DFT results

Mo(PF3)6* dissociation into Mo(PF3)5* and PF3* on H-precovered Mo(110) (4.6 H/nm²), 1.75 nm² cell by RPBE//rev-vdW-DF2 (remark: a ligand is bound by another atom than usual; only an estimate, as no saddle converged; the reactant is unbound in this method, so this means little) -> forward barrier Ea,fwd, referenced to the adsorbed reactant 0.52 eV
H-elimination step cyclo[CCCH2CH2CCCH2CH2]* → cyclo[CCCH2CH2CCCH2CH]* + H* on an Ir(100) slab by RPBE//rev-vdW-DF2 -> forward barrier Ea,fwd, referenced to the adsorbed reactant 0.88 eV
the reaction WOCl4* → WCl4* + O* on Si-terminated tetragonal WSi2(112) precovered with 5.6 I per nm², 1.24 nm² cell by r²SCAN+rVV10//rev-vdW-DF2 (remark: the same calculation in rev-vdW-DF2 missed its lab check on clean surfaces' barriers; the surface itself rearranges; the layer rearranges into a higher form than its reference, and a lower one may exist; the layer has a lower arrangement that the search missed; the barrier may be too high, as the path starts above the reactants' lowest state; may include a further rebuilding of the surface) -> forward barrier Ea,fwd, referenced to the adsorbed reactant 1.41 eV
the reaction Ti(N(CH3)2)2Cl2* → Ti(N(CH3)2)2Cl* + Cl* on Al-terminated γ-TiAl(110) precovered with 5.8 C2H5 per nm², 1.37 nm² cell by RPBE//rev-vdW-DF2 (remark: the surface itself rearranges; the barrier may be too high, as the path starts above the reactants' lowest state; may include the slab's own magnetism; the program warned about an electronic state; the layer rearranges into a higher form than its reference, and a lower one may exist; may include a further rebuilding of the surface; the reactant is unbound in this method, so this means little) -> forward barrier Ea,fwd, referenced to the adsorbed reactant 2.36 eV
reaction Ru(EtCp)(dmpd)* → Ru(CH3C(CH2)CHC(CH2)CH2)(EtCp)* + H* on Ru(10-15) precovered with 1.2 (EtCp) per nm², 1.69 nm² cell, dmpd: 2,4-dimethylpentadienyl by optB88-vdW//rev-vdW-DF2 (remark: the same calculation in rev-vdW-DF2 missed its lab check on clean surfaces' barriers) -> forward barrier Ea,fwd, referenced to the adsorbed reactant 0.80 eV, TS energy vs. gas-phase reactant -3.07 eV
splitting of surface-bound CH4 into surface-bound CH3 and H on the Al/Co-terminated (110) face of CoAl already carrying 4.4 AlCl adsorbates per square nanometer, 0.91 nm² cell by optB88-vdW//rev-vdW-DF2 (remark: the same calculation in rev-vdW-DF2 missed its lab check on clean surfaces' barriers; the program warned about an electronic state) -> forward barrier Ea,fwd, referenced to the adsorbed reactant 0.73 eV
the reaction Rh(cyclo[CCH2CH2CHCHCH2CH2CH])(acac)* → Rh(acac)* + cyclo[CCH2CH2CHCHCH2CH2CH]* on Rh(211), acac: acetylacetonate by rev-vdW-DF2 (remark: this method missed its lab check; an adsorbate's ring lies on the surface, and has nearly left its metal) -> forward barrier Ea,fwd, referenced to the adsorbed reactant 0.07 eV
splitting of surface-bound SiH4 into surface-bound SiH3 and H on the Ni/Si-terminated (111) face of NiSi already carrying 1.7 CH2CHCH2 adsorbates per square nanometer, 1.16 nm² cell by RPBE//rev-vdW-DF2 (remark: it may split as it lands; the reactant is unbound in this method, so this means little) -> forward barrier Ea,fwd, referenced to the adsorbed reactant 0.09 eV
CH3C(CH2)NC(CH2)NC(CH3)CH3* → CH3C(CH2)NC(CH2)NC(CH2)CH3* + H* step on the (001) face of Al/Cu-terminated η2-CuAl, indexed with b < c < a by RPBE//rev-vdW-DF2 -> forward barrier Ea,fwd, referenced to the adsorbed reactant 0.93 eV
AlH(CH3)Cl(ads) → AlHCl(ads) + CH3(ads) on Ni2Al3(10-11) with Al termination by optB88-vdW//rev-vdW-DF2 (remark: the same calculation in rev-vdW-DF2 missed its lab check) -> forward barrier Ea,fwd, referenced to the adsorbed reactant 0.86 eV, TS energy vs. gas-phase reactant -1.49 eV
RhCl(CO)2* → RhCl(CO)* + CO* on Al/Rh-terminated RhAl(110) with 15.8 Rh/nm² preadsorbed, 1.01 nm² cell by optB88-vdW//rev-vdW-DF2 (remark: the same calculation in rev-vdW-DF2 missed its lab check on clean surfaces' barriers; the surface itself rearranges) -> forward barrier Ea,fwd, referenced to the adsorbed reactant 0.20 eV, TS energy vs. gas-phase reactant -3.81 eV
the reaction Ti(CH3)2Cp2* → Ti(CH2)(CH3)Cp2* + H* on Si-terminated C54-TiSi2(111) precovered with 8.8 Cl per nm², 1.82 nm² cell by optB88-vdW//rev-vdW-DF2 (remark: the same calculation in rev-vdW-DF2 missed its lab check on clean surfaces' barriers; the surface itself rearranges; the layer rearranges into a lower form than its reference; the barrier may be far too high, as the path may not begin at the reactant's lowest pose; counts from the reactant's rearranged layer; the top may be too high, as its layer is in a higher form than the reactant's; may include a further rebuilding of the surface; only an estimate, as no saddle converged) -> forward barrier Ea,fwd, referenced to the adsorbed reactant 3.07 eV
reaction Hf(CpH)Cl* → HfCl* + CpH* on Hf/N-terminated HfN(100) by rev-vdW-DF2 (remark: this method missed its lab check; DFT didn't follow the whole path) -> forward barrier Ea,fwd, referenced to the adsorbed reactant 1.49 eV
reaction H2* → 2 H* on Al/Sc-terminated Al3Sc(111) precovered with 8.6 Cl per nm², 1.16 nm² cell by r²SCAN+rVV10//rev-vdW-DF2 (remark: the same calculation in rev-vdW-DF2 missed its lab check on clean surfaces' barriers) -> forward barrier Ea,fwd, referenced to the adsorbed reactant 0.44 eV, activation barrier for the back reaction starting from separately adsorbed products 1.16 eV, TS energy vs. gas-phase reactant 0.39 eV
dissociation of adsorbed SiH2I2 into adsorbed SiH2I and I on the Cl-covered, Si-terminated NiSi2(111) surface (7.8 Cl nm⁻²), 1.15 nm² cell by RPBE//rev-vdW-DF2 (remark: the barrier may be too high, as the path starts above the reactants' lowest state; the surface itself rearranges; the layer rearranges into a higher form than its reference, and a lower one may exist; the reactant is unbound in this method, so this means little) -> forward barrier Ea,fwd, referenced to the adsorbed reactant 4.21 eV
reaction Ru(chd)(CO)3* → Ru(chd)(CO)2* + CO* on Al-terminated RuAl(100) precovered with 16.1 H per nm², 1.61 nm² cell, chd: 1,3-cyclohexadiene by optB88-vdW//rev-vdW-DF2 (remark: the same calculation in rev-vdW-DF2 missed its lab check on clean surfaces' barriers; the saddle has no imaginary mode on a rigid slab; the saddle is mainly another motion than the bond's breaking) -> forward barrier Ea,fwd, referenced to the adsorbed reactant 0.51 eV, TS energy vs. gas-phase reactant -1.74 eV, transition-state destabilization relative to the clean surface, both energies referenced to the gas (positive = less stable) -0.68 eV
reaction Si2Cl6* → SiCl2SiCl3* + Cl* on Si-terminated CoSi2(111) precovered with 3.4 acac per nm², 1.49 nm² cell, acac: acetylacetonate by optB88-vdW//rev-vdW-DF2 (remark: the same calculation in rev-vdW-DF2 missed its lab check on clean surfaces' barriers; the surface itself rearranges; the layer rearranges into a lower form than its reference; the layer has a lower arrangement that the search missed; counts from the reactant's rearranged layer; the top may be too high, as its layer is in a higher form than the reactant's; the barrier may be too low, as DFT didn't follow the whole path) -> forward barrier Ea,fwd, referenced to the adsorbed reactant 0.54 eV
the reaction SiI3CH3* → SiI2CH3* + I* on Si/Ti-terminated Ti5Si3(0001) by optB88-vdW//rev-vdW-DF2 (remark: the same calculation in rev-vdW-DF2 missed its lab check; the program warned about an electronic state; it probably has a faster way to split; DFT didn't follow the whole path) -> forward barrier Ea,fwd, referenced to the adsorbed reactant 0.19 eV, TS energy vs. gas-phase reactant -1.65 eV
the reaction AlCl3* → AlCl2* + Cl* on Al/Ir-terminated IrAl(110) precovered with 2.9 PF3 per nm², 1.02 nm² cell by r²SCAN+rVV10//rev-vdW-DF2 (remark: the same calculation in rev-vdW-DF2 missed its lab check on clean surfaces' barriers) -> forward barrier Ea,fwd, referenced to the adsorbed reactant 0.37 eV, TS energy vs. gas-phase reactant -2.03 eV
CH3NH2* dissociation to CH3NH* and H* on Mo/Si-terminated t-MoSi2(110) by r²SCAN+rVV10//rev-vdW-DF2 (remark: the same calculation in rev-vdW-DF2 missed its lab check) -> forward barrier Ea,fwd, referenced to the adsorbed reactant 1.55 eV, TS energy vs. gas-phase reactant 0.13 eV
dissociation of adsorbed SiH2Cl2 into adsorbed SiHCl2 and H on the F-covered, Si-terminated Mo3Si(110) surface (14.8 F nm⁻²), 1.35 nm² cell by optB88-vdW//rev-vdW-DF2 (remark: the same calculation in rev-vdW-DF2 missed its lab check on clean surfaces' barriers; the surface itself rearranges; the layer rearranges into a lower form than its reference; it may split as it lands; the layer has a lower arrangement that the search missed; counts from the reactant's rearranged layer; may include a further rebuilding of the surface) -> forward barrier Ea,fwd, referenced to the adsorbed reactant 1.59 eV
dissociation of adsorbed SiCl2 into adsorbed SiCl and Cl on Co/Si-terminated CoSi(100) with 10.2 preadsorbed O atoms per nm², 1.17 nm² cell by RPBE//rev-vdW-DF2 (remark: the surface itself rearranges; the layer rearranges into a lower form than its reference; the saddle has no imaginary mode on a rigid slab; counts from the reactant's rearranged layer; may include a further rebuilding of the surface; the top lies below the separated reactants or products) -> forward barrier Ea,fwd, referenced to the adsorbed reactant -0.01 eV
the reaction SiHBr* → SiBr* + H* on Si-terminated Mo5Si3(110) by r²SCAN+rVV10//rev-vdW-DF2 (remark: the same calculation in rev-vdW-DF2 missed its lab check) -> forward barrier Ea,fwd, referenced to the adsorbed reactant 0.45 eV
reaction Cu(hfac)(cod)* → Cu(cyclo[CH2CH2CHCHCH2CHCHCH])(hfac)* + H* on Al-terminated θ-CuAl2(001) precovered with 1.6 CH3CH(CH2)CH3 per nm², 1.83 nm² cell, cod: 1,5-cyclooctadiene, hfac: hexafluoroacetylacetonate by RPBE//rev-vdW-DF2 (remark: the surface itself rearranges; an adsorbed state may be short-lived; it may split as it lands; the layer has a lower arrangement that the search missed) -> forward barrier Ea,fwd, referenced to the adsorbed reactant 1.30 eV